Ti6PtIn [Pm-3, #200], 3 GPa by DFT-HSE06 -> mean atomic volume 16.4 Å^3/atom
AgNCO [Cmcm] by DFT (LDA) -> mean atomic volume 13.4 Å^3/atom